DFT results

Q: What does rVV10 give for a chlorine-on-selenium substitution (site 4 of 4) in W3TaS4Se4 (space group #8) (1 in 8)?
A: The substitution energy is -1.0 eV.

Task: estimate the HSE06 hybrid DFT result for Au substituting for Sc in Sc2C (space group P-3m1) (1 in 18) (remark: doubtful: it includes the strain energy of another functional's geometry).
Answer: substitution energy 1.2 eV

Q: What does r2SCAN meta-GGA give for a gallium-on-zinc substitution in kesterite-type ZnCu2GeTe4 (1 in 4)?
A: The substitution energy is 0.6 eV.

Task: estimate the r2SCAN meta-GGA result for Ca substituting for Mg (next to 8 Pt and 4 Zn) in Mg3Pt4Zn (space group C2/m) (1 in 12).
Answer: substitution energy 0.7 eV

Task: estimate the DFT (PBEsol) result for a manganese-on-iridium substitution in L12 Ir3Ti (space group #221) (1 in 24).
Answer: substitution energy 0.7 eV

Task: estimate the r2SCAN meta-GGA result for a nickel-on-iron substitution in FePd6In intermetallic (space group #123) (1 in 4).
Answer: substitution energy 0.9 eV

Q: What does HSE06+D3(BJ) give for a bismuth-on-selenium substitution (next to 3 Zr) in ZrHfS2Se2 (space group #10) (1 in 8) (remark: doubtful: it includes the strain energy of another functional's geometry)?
A: The substitution energy is 3.0 eV.

Task: estimate the HSE06 hybrid DFT result for a manganese-on-antimony substitution in Y6Sb2As3Te (space group #2) (1 in 6) (remark: doubtful: it includes the strain energy of another functional's geometry).
Answer: substitution energy 4.9 eV

Q: What does DFT (PBEsol) give for a carbon-on-nitrogen substitution (next to 1 Ti and 5 Zr) in zirconium titanium nitride Zr3TiN4 (space group #139) (1 in 16)?
A: The substitution energy is 1.8 eV.

Task: estimate the HSE06 hybrid DFT result for a lutetium-on-lanthanum substitution (next to 12 La) in La7Zr intermetallic (space group #225) (1 in 28) (remark: doubtful).
Answer: substitution energy 0.1 eV

Q: What does HSE06 hybrid DFT give for Se substituting for Cl in Cs2NaFeCl6 (space group I4/mmm) (1 in 18)?
A: The substitution energy is 3.2 eV.

Task: estimate the DFT-LDA result for Te substituting for Se (site 2 of 3) in Ba2GeSe4 (space group P21/m) (1 in 16) (remark: doubtful: it includes the strain energy of another functional's geometry).
Answer: substitution energy 0.6 eV